{"compound": "Co diffusion in bulk hcp Ru", "method": "PBEsol", "remark": "the same calculation in r2SCAN missed its lab check", "ΔE_sub of Co relative to the most stable Co state there [eV]": 0.00, "E(Co_Ru + V_Ru pair) − E(most stable Co state there) [eV]": 3.02}
{"compound": "Co diffusion along the Σ27 (115)[1-10] symmetric tilt grain boundary in fcc Cu", "method": "r²SCAN", "remark": "this method missed its lab check", "ΔE_sub of Co relative to the most stable Co state there [eV]": 0.00, "E(Co_Cu + V_Cu pair) − E(most stable Co state there) [eV]": 0.88, "E(Co interstitial or interstitialcy) − E(most stable Co state there) [eV]": 1.45}